Calculated properties

- vanadium technetium oxide (VTc2O8) in C2/m: r²SCAN+rVV10 volume 14.5 Å³ per atom